Within r²SCAN+U, Li2MgF4 (Cmmm) is found to have a net spin moment of 0.00 μB/atom.
Zr7Zn (Fmm2) was studied in GGA-PBEsol, where its net spin moment equals 0.00 μB/atom.
NaVMoO6 (P3) was studied in r²SCAN, harmonic, where its lowest zone-center optical phonon frequency from r2SCAN (imaginary modes shown as negative) equals 157 cm^-1, its r2SCAN maximum zone-center phonon frequency without the nonanalytic correction equals 880 cm^-1, its r2SCAN frequency of the softest cell-doubling mode (imaginary shown as negative) equals 52 cm^-1, its frequency of the leading phonon instability in r²SCAN (negative, 0 if no mode is unstable) equals 0 cm^-1, its r²SCAN maximum phonon frequency ω_max equals 902 cm^-1 and its average phonon frequency ⟨ω⟩ calculated with r2SCAN equals 394 cm^-1.
Within r²SCAN, Pd2ZrGa (Fm-3m) is found to have a calculated energy band gap of 0.00 eV.
ZrGeTe (P4/nmm) was studied in r²SCAN+rVV10, where its net spin moment equals 0.00 μB/atom.
Within HSE, Pb2GeS4 (C2/c) is found to have a calculated lowest direct bandgap of 1.36 eV. As measured, Pb2GeS4 (α, monoclinic, P21/c) has a band gap of 2.29 eV.
LaSbTe4 (P4mm) was studied in r²SCAN+D4, where its volume equals 31.9 Å³ per atom.
Within r²SCAN, Li3Al2 (R-3m) is found to have a volume of 16.2 Å³ per atom.
RhI2Cl (Cmc2_1) was studied in r²SCAN+rVV10, where its volume equals 29.7 Å³ per atom.
Within r²SCAN, YNi5H (P3m1) is found to have a largest site-resolved magnetic moment of 0.37 μ_B, a volume magnetization μ_0M of 0.18 T, a modulus of the electron spin polarization P(E_F) of 60 % and an energy gain of the FM state over the most stable alternative spin configuration of 16 meV per magnetic atom.
Cr2SeS2 (P-1) was studied in r²SCAN, where its largest site-resolved magnetic moment equals 2.71 μ_B, its volume magnetization μ_0M equals 0.00 T and its energy gain of the FM state over the most stable alternative spin configuration equals -8 meV per magnetic atom.
KNaO (P4/nmm) was studied in G0W0 from r²SCAN, where its calculated spin-orbit-corrected G0W0 minimum direct gap equals 4.91 eV and its smallest vertical gap minus band gap by single-shot GW including spin-orbit effects equals 0.11 eV.
double perovskite Cs2AgAsCl6 was studied in a calculation of effective masses (r²SCAN on HSE06+D3's structure, without spin-orbit coupling), where its averaged hole mass from the r2SCAN meta-GGA equals 0.43 m₀, its m*_DOS,e equals 0.87 m₀, its electron effective mass in the lightest direction equals 0.35 m₀, its electron effective mass in the heaviest direction equals 0.35 m₀, its splitting between the lowest and next conduction bands at the conduction band minimum equals 2.35 eV and its DOS effective mass m_d* for holes equals 1.17 m₀.
Within r²SCAN, LaAc2Bi3Te2 (I4/mmm) is found to have a net spin moment of 0.00 μB/atom.
Within r²SCAN, Sc2ZrO5 (P-1) is found to have a static ε_r of 20.9.
RbB2F7 (P1) was studied in r²SCAN+rVV10 (remark: without LO-TO splitting), where its highest-frequency Γ mode without LO–TO splitting equals 1259 cm^-1.